First-principles data

DFT-r2SCAN run on TiMoC (P3m1) finished: near-Fermi-level density of states (DOS, window half-width ≈ 0.4 eV) = 0.511 states/eV per atom